Task: estimate the LAK on r2SCAN geometries result for an O atom (bonded to 2 In, 1 Ga and 1 Zn; 2.89 Å from the defect) at an O vacancy holding one H (charge -1; as H on metal; the missing O was bonded to 1 In and 2 Ga; nearest metals Ga at 1.8 Å, In at 2.1 Å, Ga at 2.7 Å, In at 3.2 Å and Zn at 3.3 Å) in amorphous In-Ga-Zn oxide (In:Ga:Zn = 2:1:1) (remark: such values missed their lab check; a learned potential made the glass; it may ionize in a larger cell; metals trap two of the electrons, and in HSE06 such forms are almost never as stable as charge +1; includes a lasting rearrangement of the glass).
Answer: electric quadrupole coupling constant C_Q of the O-17 nucleus -2.16 MHz

Task: estimate the LAK on r2SCAN geometries result for an O atom (bonded to 1 In, 2 Ga and 1 Zn at 1.82 to 2.21 Å) in a-InGaZnO₄ model prepared by cooling at 270 K/ps (defect-free quenched configuration #7) (remark: such values missed their lab check; a learned potential made the glass).
Answer: electric quadrupole coupling constant C_Q of the O-17 nucleus 3.30 MHz

Task: estimate the r2SCAN meta-GGA result for an O atom (bonded to 3 In and 1 Zn; 2.89 Å from the defect) at an O vacancy holding two H (charge 0; as two H on metals; the missing O was bonded to 4 In; nearest metals In at 2.1 Å, In at 2.1 Å, In at 2.3 Å, In at 2.5 Å and In at 3.5 Å) in amorphous InZnO_x (In/Zn = 1/1) (remark: such values missed their lab check; a learned potential made the glass; includes a lasting rearrangement of the glass).
Answer: electric quadrupole coupling constant C_Q of the O-17 nucleus 1.37 MHz and asymmetry η_Q of the quadrupole coupling tensor 0.59

Q: What does LAK on r2SCAN geometries give for an O atom (bonded to 2 Ga and 2 Zn; 3.59 Å from the defect) at an O vacancy holding one H (charge -1; as H on metal; the missing O was bonded to 2 In and 2 Ga; nearest metals In at 2.0 Å, In at 2.3 Å, Ga at 2.3 Å, Ga at 2.3 Å and In at 2.9 Å) in non-crystalline In–Ga–Zn oxide with [In]:[Ga]:[Zn] = 3:2:1 (remark: such values missed their lab check; a learned potential made the glass; it may ionize in a larger cell; metals trap two of the electrons, and in HSE06 such forms are almost never as stable as charge +1)?
A: The electric quadrupole coupling constant C_Q of the O-17 nucleus is 2.27 MHz.

Task: estimate the LAK on r2SCAN geometries result for an O atom (bonded to 1 In and 3 Zn; 3.80 Å from the defect) at an O vacancy holding two H (charge +2; as one H on metal and a hydroxyl; the missing O was bonded to 1 In and 3 Zn; nearest metals Zn at 2.0 Å, Zn at 2.3 Å, Zn at 2.4 Å, In at 2.4 Å and Zn at 3.2 Å) in amorphous In-Zn oxide (In:Zn = 1:3) (remark: such values missed their lab check; a learned potential made the glass).
Answer: electric quadrupole coupling constant C_Q of the O-17 nucleus 3.14 MHz

Q: What does r2SCAN meta-GGA give for an O atom (bonded to 1 In, 1 Ga and 1 Zn; 3.40 Å from the defect) at an O vacancy (charge +2; the missing O was bonded to 2 Ga and 1 Zn; nearest metals Zn at 2.6 Å, Ga at 3.0 Å, Zn at 3.1 Å, Ga at 3.1 Å and In at 3.1 Å) in non-crystalline In–Ga–Zn oxide with [In]:[Ga]:[Zn] = 1:1:4 (remark: such values missed their lab check; a learned potential made the glass; includes a lasting rearrangement of the glass)?
A: The electric quadrupole coupling constant C_Q of the O-17 nucleus is 5.02 MHz and the asymmetry η_Q of the quadrupole coupling tensor is 0.17.

Task: estimate the r2SCAN meta-GGA result for an O atom (bonded to 2 In and 1 Ga; to 2 In, 1 Ga and 1 Zn without the defect; 3.49 Å from the defect) at interstitial H (charge -1; as a hydroxyl; nearest metals Ga at 2.3 Å, In at 2.4 Å, In at 2.6 Å, Zn at 2.7 Å and In at 2.7 Å) in non-crystalline In–Ga–Zn oxide with [In]:[Ga]:[Zn] = 4:1:1 (remark: such values missed their lab check; a learned potential made the glass; metals trap two of the electrons, and in HSE06 such forms are almost never as stable as charge +1).
Answer: electric quadrupole coupling constant C_Q of the O-17 nucleus 4.30 MHz and asymmetry η_Q of the quadrupole coupling tensor 0.35

Q: What does LAK on r2SCAN geometries give for an O atom (bonded to 3 In and 1 Zn at 1.99 to 2.25 Å) in amorphous In-Ga-Zn oxide (In:Ga:Zn = 2:1:2) (defect-free, quenched sample 1) (remark: such values missed their lab check; a learned potential made the glass)?
A: The electric quadrupole coupling constant C_Q of the O-17 nucleus is 1.84 MHz.